Computed values

formula; symmetry; system; theory; remark; result
NiCl2(10-14) carrying one additional NiCl2 formula unit; -; reaction NiH* + Cl* → NiHCl(g) at the added Ni atom (originally bonded to 4 Cl), 1.44 nm² surface cell; RPBE//r²SCAN+rVV10; "not checked against measurements; another spin state is close in energy"; desorption energy (E_des) of the etch product 1.56 eV
a-GaZnO (Ga:Zn = 1:1); -; "O atom (of a hydroxyl; neighbours Ga at 1.85 Å (which has 4 O), Zn at 1.97 Å (4 O); H at 0.984 Å; 0.98 Å from the defect) at interstitial H (charge +1; as a hydroxyl; nearest metals Ga at 2.4 Å, Zn at 2.5 Å, Ga at 2.6 Å, Zn at 3.1 Å and Zn at 3.1 Å)"; r²SCAN with half a core hole; "such values missed their lab check; a learned potential made the glass; includes a lasting rearrangement of the glass"; "shift in the O K-edge absorption threshold with respect to the same atom without the defect 1.22 eV; O K-edge NEXAFS centroid shift referenced to the same atom without the defect 1.23 eV"
otherwise clean InSb(110); -; reaction CH3* + H* → CH4(g) (recombinative desorption) at two bonded surface atoms (In-CH3 and Sb-H), 1.80 nm² cell; rev-vdW-DF2//r²SCAN+rVV10; r2SCAN+rVV10 missed its lab check on barriers; "activation energy 1.23 eV; activation energy of the reverse reaction starting from the adsorbed products 2.15 eV"
a-InZnO (In:Zn = 2:1); -; "In atom (bonded to 5 O; 3.42 Å from the defect) at an O vacancy (charge +2; the missing O was bonded to 3 In; nearest metals In at 2.0 Å, In at 2.5 Å, In at 3.4 Å, In at 3.5 Å and In at 3.7 Å)"; HSE06 on r²SCAN geometries; "such values missed their lab check, which had only other elements; a learned potential made the glass"; nuclear quadrupole interaction constant C_Q(¹¹⁵In) 151 MHz
ferroelectric orthorhombic HfO2; -; defect pair of a Si-for-Hf substitution and a Ti-for-Hf substitution, charge +1, spin 1/2, about C1 symmetry, nucleus: Hf with 7 O at 2.00 to 2.58 Å, 2.58 Å from the atom with the most spin; r²SCAN on HSE06 geometries; "a lower, rearranged state exists; the electron may be partly the host's own"; Voronoi spin population of the atom -0.004 electrons
atomic F adlayer on the Co/Si-terminated CoSi(100) surface; -; 5.1 at./nm² of F; RPBE on rescaled rev-vdW-DF2 geometries; "the same calculation in rev-vdW-DF2 missed its lab check on pure metals; the clean slab may be magnetic"; mean adsorption energy per F atom, F taken from gaseous HF minus ½ H2, negative if exothermic -0.91 eV
amorphous In-Ga-Zn oxide (In:Ga:Zn = 1:4:1); -; O atom (bonded to 2 Ga and 1 Zn at 1.80 to 1.98 Å), defect-free, quenched sample 4; HSE06 on r²SCAN geometries; "such values missed their lab check; a learned potential made the glass"; nuclear quadrupole coupling constant C_Q of ¹⁷O 2.41 MHz
interstitial F in amorphous In-Ga-Zn oxide (In:Ga:Zn = 10:1:1); -; mean over sites; HSE06; "a learned potential made the glass; not checked against measurements; a lower hop is often missed; one hop doesn't show how mobile it is; the sites that gave a value needn't be typical"; minimum single-hop activation energy for F migration, q = -1 1.16 eV
diamond (C); -; Ni at an interstitial site, +1 charge state with 1 unpaired e⁻, excluding scattering by free carriers; r²SCAN + T-matrix and Boltzmann transport; "this method missed its lab check on dopants that give free carriers; leaves out scattering by the defect's spin or reorientation; may not be converged in the phonon mesh; rough, as its electronic state depends on the k-points; rough, as an atom is too loosely held to be harmonic"; "lattice heat conductivity for 1 × 10¹⁷ defects per cubic centimetre at 300 K 2310 W/mK; κL at 300 K with 1 × 10¹⁸ defects/cm³ 2070 W/mK; lattice heat conductivity for 1 × 10¹⁹ defects per cubic centimeter at 300 K 1170 W/mK; lattice contribution to the thermal conductivity at 300 K with 1 × 10²⁰ defects per cm³ 324 W/mK"
Ge(100)-(2×1), with one OH and one H on each dimer, and every OH on the same side of the row; -; "Zr atom (in Cl3Zr; bonded to 3 Cl, and to 2 O of the surface) of reacted ZrCl4 (split into Cl3HOZr (with OH from the slab, on O) and Cl (on Ge)), coverage 0.78 per nm²"; PBEsol ΔSCF on r²SCAN+rVV10 geometries; "its lab check passed, but had no case like this; its calibration, in a metal, may not carry over; other products may be lower; less sure, as electrons probably drifted into a level that the hole pulls down; less sure for a transition metal in a compound"; EB(Zr 3d5/2) (adsorbate-free surface E_vac = 0, calibrated to one experimental line) 186.43 eV
Mg,Nb:HfO2, orthorhombic Pbcn, 3.12% Mg + 6.25% Nb on cation sites; -; stress-free, Hf29Nb2MgO64 SQS supercell, one configuration; r²SCAN+rVV10; not checked against measurements; energy referenced to the polar Pca21 structure 54.6 meV per formula unit
4H-SiC; -; Rh-for-Si substitution, 4H polytype, charge +1, on the Si site with 4 C at 1.89 to 1.90 Å, atom: C with 3 Si at 1.90 Å and 1 Rh at 1.97 Å, 2.0 Å from the defect; r²SCAN ΔSCF; such values missed their lab check; "C 1s core-level shift relative to the same site in the perfect crystal 0.91 eV; C 1s core-level shift with respect to the site-averaged pristine bulk value 0.93 eV; initial-state contribution to the C 1s core-level shift relative to the same site in the perfect crystal 1.35 eV; core-hole screening component of the carbon 1s XPS chemical shift vs. the same crystallographic site in the defect-free crystal -0.44 eV"
AlN; -; defect pair of a Hf-for-Al substitution and interstitial N, Cs geometry, charge q = 0; PBEsol at r²SCAN's lattice; -; length of the defect's N-N bond 1.485 Å
monoclinic ZrO2; -; defect pair of a F-for-O substitution and a Nb-for-Zr substitution, charge +1, spin 1/2, on the O site with 3 Zr at a mean 2.09 Å, about C1 symmetry, nucleus: Zr with 7 O at 2.05 to 2.26 Å, 3.4 Å from the atom with the most spin; PBEsol on HSE06 geometries; -; Voronoi spin population of the atom 0.006 electrons
9.7 nm⁻² geminal-silanol α-quartz SiO2(0001) modified by 4.2 nm⁻² HCl; -; recoil ejection of HCl from the surface, HCl with no covalent bonds to the surface and its H 0.93 Å below the highest atom, kicked as a whole along the outward normal with 0.381 eV, 1.44 nm² cell, 0 K, single trajectory; r²SCAN molecular dynamics; may be off, as the trajectory didn't conserve energy well; "Δz(HCl, t = 35.8 fs) 0.50 Å; Δz(HCl, t = 74.8 fs) 1.02 Å; Δz(HCl, t = 113.8 fs) 1.51 Å; Δz(HCl, t = 157.3 fs) 2.01 Å; Δz(HCl, t = 203.8 fs) 2.51 Å; Δz(HCl, t = 254.8 fs) 3 Å"
a-InGaO (In:Ga = 2:1); -; "In atom (bonded to 6 O; 3.56 Å from the defect) at an O vacancy holding one H (charge -1; as H on metal; the missing O was bonded to 1 In and 2 Ga; nearest metals In at 1.7 Å, Ga at 1.9 Å, Ga at 2.4 Å, In at 3.2 Å and Ga at 3.4 Å)"; r²SCAN; "such values missed their lab check, which had only other elements; a learned potential made the glass; it may ionize in a larger cell; metals trap two of the electrons, and in HSE06 such forms are almost never as stable as charge +1"; "nuclear quadrupole interaction constant C_Q(¹¹⁵In) 146 MHz; quadrupolar asymmetry parameter ηQ 0.62"
Ru; P63/mmc; pair of off-center substitutional F atoms on Ru sites, 96-atom supercell, F–F distance 2.34 Å, site separation 2.65 Å, no common host neighbours, the two F coordinated by 2 and 3 Ru; PBEsol on rescaled r²SCAN geometries; "the same calculation in r2SCAN missed its lab check on indium's pairs in Cu and Ag; may include binding to the vacancy beside F"; binding energy (positive for attraction) 1.393 eV
TiSi; Pnma; Be-for-Si substitution; r²SCAN; not checked against measurements; defect formation energy of dissolved Be, chemical potentials fixed by bulk Be and bulk Si 0.77 eV
elementary step SiH4* → SiH3* + H* on the Si termination of NbSi2(10-12) at 5.2 nm⁻² I precoverage; -; surface cell area 1.53 nm²; harmonic transition-state theory on RPBE//rev-vdW-DF2; "the surface itself rearranges; the layer rearranges into a higher form than its reference, and a lower one may exist"; log10 of the probability of reaction per impinging gas molecule at 300 °C, provided the layer does not block it -7.6
Mo2C; Pbcn; (100) surface plane, ζ-Fe2N-type structure, axes a < c < b, 18.9 Å slab, relaxed in the 1×1 cell, a cut that shares one atomic plane's atoms between the two sides, with C outermost on both sides, for the outermost C atom; r²SCAN; -; "outward displacement from the ideal bulk position -0.29 Å; in-plane displacement from the bulk position 0.08 Å; partial charge from Bader analysis -1.20 e; nearest C–Mo separation 1.969 Å"
amorphous InGaZnO4 with a low mass density of 4.75 g cm⁻³; -; "O atom (neighbours Ga at 1.86 Å (which has 4 O), Ga at 1.87 Å (4 O), In at 2.17 Å (5 O); 2.55 Å from the defect) at an O vacancy (charge +2; the missing O was bonded to 3 In and 1 Ga; nearest metals In at 2.0 Å, In at 2.2 Å, Ga at 2.4 Å, In at 2.8 Å and Zn at 3.6 Å)"; LAK ΔSCF on r²SCAN geometries; "not checked against measurements; a learned potential made the glass; includes a lasting rearrangement of the glass; without the cell's charged background, about 0.2 eV higher per unit of positive charge"; O 1s core-level shift (CLS) from the mean O binding energy in the pristine film 0.61 eV
β-Si3N4(0001) with 6.0 F and 6.0 NH per nm²; -; Ta atom (bonded to 5 Cl, and to F of the surface) of intact adsorbed TaCl5, coverage 0.67 per nm²; r²SCAN ΔSCF on r²SCAN+rVV10 geometries; "not checked against measurements; less sure, as electrons probably drifted into a level that the hole pulls down; less sure for a transition metal in a compound"; "XPS chemical shift of Ta 4f7/2 vs. Ta bonded to 5 Cl in TaCl5(g) -1.02 eV; final-state term of ΔBE(Ta 4f7/2) vs. gas-phase TaCl5 (reference Ta bonded to 5 Cl) -0.95 eV"
gaseous Co(CO)2; -; name: dicarbonylcobalt; binary-encounter-Bethe (BEB) theory on G0W0 levels//ωB97X-D3(BJ); not checked against measurements; "σ_ion (total, electron impact, 8 eV) 0.107 Å²; σ_ion (total, electron impact, 10 eV) 0.618 Å²; σ_ion (total, electron impact, 12 eV) 1.17 Å²; σ_ion (total, electron impact, 15 eV) 1.89 Å²; σ_ion (total, electron impact, 20 eV) 3.59 Å²; σ_ion (total, electron impact, 30 eV) 6.55 Å²"
SiN:H (Si-rich, amorphous, H content 13 at.%, model Si52N56H16); -; one HF molecule, lowest-energy interstitial site of one cell, centre 1.1 Å from the nearest pristine host atom, shortest contact with the host H···N 1.57 Å; r²SCAN on r²SCAN+rVV10 geometries; "not checked against measurements; the glass is a bond-switching model; for the intact gas, which may also react with the glass"; dissolution energy (referenced to the free gas, negative if favorable) -0.49 eV
HfO2/SiO2/(001) Si heterostructure; -; "Si atom (bonded to 3 O at 1.62 to 1.69 Å and 1 Si at 2.38 Å; 1.3 Å from the defect's centre; 1.1 Å into the amorphous SiO2 from the SiO2/HfO2 interface nearest the channel's upper face) at an O vacancy (charge 0; 2.1 Å into the amorphous SiO2 from the SiO2/HfO2 interface nearest the channel's upper face) in a stack"; r²SCAN ΔSCF on HSE06 geometries; "atoms' shifts narrowly missed their lab check; one small model of the interface; the frozen core made Si's shifts 12% too large in test molecules; includes this model's interface dipole"; Si 2p binding energy shift with respect to the average in the interior of defect-free silicon 3.02 eV
an extra P atom in amorphous Ti37Al27C36; -; relaxed from the largest voids, mean over sites; RPBE on r²SCAN geometries; "not checked against measurements; a learned potential made the glass; an estimate, as the glass settled further at some sites"; formation energy in the P-rich limit (bulk P reference) -0.37 eV
a-In–Ga–Zn–O with cation ratio In:Ga:Zn = 2:3:1; -; "O atom (neighbours Ga at 1.84 Å (which has 4 O), Ga at 1.85 Å (4 O), In at 2.25 Å (6 O); 2.57 Å from the defect) at interstitial H (charge -1; as H on metal; nearest metals Ga at 1.5 Å, Ga at 2.4 Å, Ga at 2.8 Å, Ga at 3.1 Å and Ga at 3.3 Å)"; r²SCAN; "not checked against measurements; a learned potential made the glass; usually not the lowest form at this charge; includes a lasting rearrangement of the glass; without the cell's charged background, about 0.2 eV higher per unit of positive charge; with the core hole its sign may differ"; "initial-state ΔBE(O 1s) vs. the O mean in the defect-free film -0.31 eV; O 1s BE shift (initial state only, same atom, defective minus pristine) -1.06 eV"
clean (0001) surface of hexagonal La2O3; -; F atom (bonded to 3 La of the surface) of reacted SF6 (split into F4S (on La) and 2 × F (on La)), coverage 0.83 × 10¹⁴ cm⁻²; PBEsol ΔSCF on r²SCAN+rVV10 geometries; "not checked against measurements; other products may be lower; a little less sure, as it converged slowly"; F 1s core-electron binding energy shift (ΔCEBE) relative to F bound to S in an isolated SF6 molecule -6.60 eV
B1-phase AlN with Be occupying 25% and Si occupying 25% of cation sites; -; stress-free, Al24Be12Si12N48 SQS supercell, one configuration; HSE06 on r²SCAN+rVV10 geometries; this method missed its lab check; computed band-gap energy (counting any defect levels) 4.91 eV
CoAl; Pm-3m; He migration by the interstitial mechanism; RPBE + harmonic transition-state theory on rescaled r²SCAN geometries and vibrations; "not checked against measurements; run without spin, though r2SCAN would give the crystal moments; the barrier differs much at the rougher settings that chose the path; most of the impurity would be trapped at vacancies, so a measured diffusivity would be lower"; "common logarithm of the diffusion constant in m² s⁻¹ at 100 °C -8.8; common logarithm of the diffusion constant in m² s⁻¹ at 400 °C -7.5; common logarithm of the diffusion constant in m² s⁻¹ at 800 °C -7.0; diffusion Ea (local Arrhenius slope, 400 °C) 0.21 eV; log₁₀[D₀/(m² s⁻¹)] at 400 °C -6.0"
anosovite-type Ta3N5; -; Gd-for-Ta substitution, 4c site, 6 N neighbors at an average distance of 2.08 Å, Δμ_Gd = -3.28 eV and Δμ_Ta = -1.68 eV relative to the pure elements; r²SCAN with HSE06 band edges; "a lower state may be missing; the guest's 4f shell is frozen; not checked against measurements"; "formation energy at the VBM for charge state -2 5.48 eV; formation energy with the Fermi level at midgap 3.21 eV"
Al(111) (clean); -; "band of the Al-Cl stretch of Cl bonded to Al and Mo (the higher in wavenumber of 2 such; 2 modes per cell) at the reacting site after the step MoCl4* → MoCl3* + Cl* (earlier: MoCl5 dissociates at its bond to Cl), cell area 1.1 nm²"; r²SCAN+rVV10; the product may have lower forms; "average bond length for the stretching mode 2.196 Å; k∥ (Cartesian, interatomic, along the bond) 9.0 eV/Å²"